* TaNbN2 [C2/m], -0.8% uniaxial strain along [100]: DFT-r2SCAN longest distance from N to its first shell of neighbours 2.365 Å, mean transverse strain 0.268 %
* W2VCrN4 [Pmm2], -1% uniaxial strain along [100]: DFT-PBE longest distance from N to its first shell of neighbours 2.158 Å, mean transverse strain 0.236 %
* AlGa5N5P [Cm, #8], +1% [010] uniaxial strain: DFT-PBE longest distance from N to its first shell of neighbours 2.091 Å, mean transverse strain -0.241 %
* ordered Ge1.5Si1.5N4 [Cc, #9], +2.4% biaxial strain parallel to (001): DFT-PBE longest distance from N to its first shell of neighbours 1.906 Å, strain normal to the (001) plane -1.289 %